First-principles data

We ran DFT (LDA) on CdMnSeTe (space group Cm) and found that its net magnetic moment is 1.25 μB/atom. We ran MACE-MPA-0 (machine-learned potential) on CrNbN2 (space group P-6m2) and found that its bulk modulus is 274 GPa.